Computed values

orthorhombic FeO3Pt [#63] (4 GPa) was studied in DFT (PBE), where its lattice constant a equals 3.060 Å, its lattice constant b equals 9.634 Å, its lattice constant c equals 6.948 Å, its density equals 9.693 g/cm³, its mean distance to the nearest neighbour equals 2.052 Å and its mean distance from the Fe site to its 2 nearest neighbours equals 2.068 Å.